A Sb_Se center (site 4 of 4) in ordered W₀.₇₅Mo₀.₂₅Se₂ (space group P6̄m2) (1 in 24) was studied in rev-vdW-DF2, where its ΔE_sub equals 2.16 eV.

A Zn_Pb center (site 2 of 2) in red lead (space group Pbam) (1 in 12) was studied in B3PW91, where its calculated largest E_g near the Fermi energy equals 2.496 eV and its calculated energy gap between occupied and unoccupied states equals 2.496 eV. Experiment gives Pb3O4 (P42/mbc) a band gap of 2.1 eV (n-type).

Within PBEsol, the (010) surface of TiNi2CuAl2 (space group Amm2) (8.5 Å film) is found to have a surface energy of 1.65 J m⁻².

A (010) slab of Co₅Pt₆Cu (about 11 Å thick ({110} on the underlying tetragonal axes), with Ni for the outermost Co) was studied in PBEsol, where its work function equals 5.39 eV.

A 2D sheet of ordered PtS₀.₅SeTe₀.₅ (space group P2₁) (2 layers) was studied in HSE12+SOC, where its calculated band-gap energy equals 2.06 eV.

Y₂FeC₄ (space group Ibam) was studied in HSE06, where its DOS near E_F (about ±0.4 eV) equals 0.076 states/eV per atom.

Within PBEsol+U, a Se_P center in Zn₂PN₃ (space group Cmc2₁) (1 in 6) is found to have a total spin moment m_s of the cell of 0.999 μ_B and a largest single-site spin moment (m_max) of 0.329 μ_B.

Within PBEsol+D3(BJ), Sb substituting for P in BaSiP2O8 (space group C2/m) (1 in 8) (remark: doubtful: it includes the strain energy of another functional's geometry) is found to have a ΔE_sub of 5.63 eV.

tetragonal CsAgCl₂ was studied in r2SCAN, where its formation energy equals -1.46 eV per atom.

Within SevenNet-l3i5 (machine-learned potential), VMo₄Si₃ (space group I4/mcm) is found to have a formation energy of -0.50 eV per atom.

Within PET-OMat-S+D3(BJ) (machine-learned potential), Nb substituting for Hf (4-fold site) in HfZrS3Te (space group P2/m) (1 in 4) is found to have a ΔE_sub of 1.78 eV.

A neutral V interstitial in V2WMoS8 (space group P3m1) (36-atom cell) was studied in PBEsol+DMFT, where its largest long-lived d-shell local moment in the paramagnetic state equals 2.380 μ_B and its largest instantaneous d-shell magnetic moment equals 2.719 μ_B.